Simulation summary

| formula | system | functional | length of lattice vector a [Å] | mean nearest-neighbour distance [Å] | thickness t measured between outermost atomic centres [Å] |
|---|---|---|---|---|---|
| InBiPBr | atomically thin sheet | PBE+D3(BJ) | 4.006 | 2.824 | 5.004 |